* (110)-oriented Sr₃Cu₂Ge₃ surface (space group #63), 7.9 Å thick: DFT-r2SCAN surface formation energy 0.92 J m-2